Calculated properties

[rev-vdW-DF2] dissociation of BOC(CH3)(CHC(CH3)(O))* into acac* and B* on Ni(111), acac: acetylacetonate (remark: not checked against measurements): energy of reaction with all species adsorbed separately = 1.09 eV
[rev-vdW-DF2] Mo(CO)2(NO)* dissociation into Mo(CO)(NO)* and CO* on Mo(111) (remark: this method puts whole depositions too far uphill): energy of reaction with all species adsorbed separately = -0.15 eV
[rev-vdW-DF2//r²SCAN+rVV10] bare Ru(0001), reaction AlMe2(OiPr) → AlMe(OiPr)* + Me* (AlMe2(OiPr) = isopropoxodimethylaluminium) at a full inhibitor layer of butanethiol (bound by BuSH → C4H9S* + ½ H2; 5.7 per nm²), less one molecule per cell,, 1.57 nm² cell (remark: not checked against measurements): final-state energy with products adsorbed, relative to reactants at infinite separation = -1.07 eV
[r²SCAN+rVV10] low-cristobalite SiO2(101) carrying 4.9 single silanol (≡Si–OH) sites per nm², etch step (*O)3HfF + HCl(g) → (*O)2HfClF···*OH (HCl adding across the Hf-O back bond; Hf in place of the reacting Si atom), periodic slab with a lateral area of 1.63 nm² (remark: not checked against measurements): ΔE (separated reactants → product) = -0.76 eV, energy change on forming the product from the separated reactants at the most favourable site identified = -1.02 eV
[optB88-vdW//rev-vdW-DF2] OSiO(a) → SiO(a) + O(a) on the Si-terminated (10-12) face of TaSi2 (remark: not checked against measurements; the surface itself rearranges): energy of reaction with all species adsorbed separately = -0.30 eV
[r²SCAN+rVV10//rev-vdW-DF2] elementary step CH3CH2CH2* + * → CH3CHCH2* + H* on Rh(211) (remark: not checked against measurements; the slab's lower magnetic state isn't used): energy of reaction with all species adsorbed separately = -0.60 eV
[rev-vdW-DF2//r²SCAN+rVV10] Si(100)-(2×1):F with one F on each dimer atom, etch step (*Ge)2SiF2 → the surface without it + SiF2(g) (SiF2 leaving; once the site has reacted with 1 F2; Ge in place of three of the site's Si neighbours), lateral cell area of 1.18 nm² (remark: r2SCAN+rVV10 missed its lab check on desorption): reaction energy to the separated products = 2.23 eV, product desorption energy = 0.35 eV
[rev-vdW-DF2//r²SCAN+rVV10] bare cubic TaN(100), distorted, reaction H2 → H* + H* (with one H going to the surface's N), lateral cell area: 1.54 nm² (remark: not checked against measurements; a structure isn't fully relaxed; its electronic state is in doubt; the ideal slab's distortion is peculiar to this cell): final-state energy with products adsorbed, relative to reactants at infinite separation = -0.30 eV